Simulation summary

| crystal | functional | remark | result |
|---|---|---|---|
| Au(100) [Fm-3m]/Ba<sub>3</sub>P<sub>14</sub>(010) [P2<sub>1</sub>/c] stack | r2SCAN+rVV10 | this method failed a lab check: work of separation | W<sub>sep</sub> 1.12 J/m² |
| Pnma LaScO3(100) on I-42d CuGaSe2(110) | r2SCAN+rVV10 | - | W<sub>sep</sub> 1.12 J/m²; shortest interatomic distance across the interface 1.88 Å; interface dipole potential step ΔV -1.20 eV |